Ti2TaNbNi4Al8 (#42) by DFT-PBEsol => avg. distance from Nb to its 14 NNs 2.806 angstrom